Al(CH3)2Cl on mono-Cl-terminated Si(100)-2×1 (one Cl per dimer atom), intact molecule, surface coverage 0.85 nm^-2 by CCSD(T)-corrected RPA+rSE//r2SCAN+rVV10 (remark: not checked against measurements; counts from the monomer, though the vapour can be largely dimers; at best metastable, as a reacted form is lower in r2SCAN+rVV10) => E_ads (negative for stable adsorption) -0.39 eV
OH/a-Si3N4 (4.3 NH2 nm⁻², 4.3 NH nm⁻²), intact molecule, surface coverage 0.86 nm^-2 by r2SCAN+rVV10 (remark: not checked against measurements; one small patch, and a learned potential made the glass; the surface is metastable, as it has a lower form; a bond of the surface opens) => E_ads (negative for stable adsorption) -2.91 eV
ZnEt2 adsorbed on amorphous HfO2 with 6.7 OH per nm², intact molecule, surface coverage 0.84 nm^-2 by ωB97M-V//r2SCAN+rVV10 (remark: not checked against measurements; one small patch, and a learned potential made the glass) => E_ads (negative for stable adsorption) -1.09 eV
Al(NMe2)3 adsorbed on bare Mo(110), intact molecule, surface coverage 0.89 nm^-2 by rev-vdW-DF2 (remark: the same calculation in r2SCAN+rVV10 missed its lab check; counts from the monomer, though the vapour can be largely dimers) => E_ads (negative for stable adsorption) -3.13 eV
SiBrCl3/t-WSi2(112) (Si-terminated) by RPBE//rev-vdW-DF2 (remark: the same calculation in rev-vdW-DF2 missed its lab check) => adsorption energy (negative values indicate binding) 0.24 eV, formation energy relative to HCl(g), SiH4(g), HBr(g) and H2(g) -2.47 eV
SiHMe3 adsorbed on bare W(110), intact molecule, surface coverage 0.88 nm^-2 by rev-vdW-DF2 (remark: the same calculation in r2SCAN+rVV10 missed its lab check; at best metastable, as a reacted form is lower in r2SCAN+rVV10) => E_ads (negative for stable adsorption) -0.39 eV
tricarbonyl(1,3-cyclohexadiene)ruthenium adsorbed on hydroxylated monoclinic ZrO2(-111), with 4.5 bridging OH per nm², intact molecule, surface coverage 0.75 nm^-2 by RPBE-D3//r2SCAN+rVV10 (remark: not checked against measurements) => E_ads (negative for stable adsorption) -0.64 eV
CH4 on (1×1)-H/Ru(0001), H at fcc sites, intact molecule, surface coverage 0.99 nm^-2 by r2SCAN+rVV10 (remark: not checked against measurements) => E_ads (negative for stable adsorption) -0.15 eV